First-principles data

Crystal & Symmetry & Method & Formation energy [eV atom⁻¹] \\
\hline
BaRuTe & P-6m2 & DFT (r2SCAN) & -0.51 \\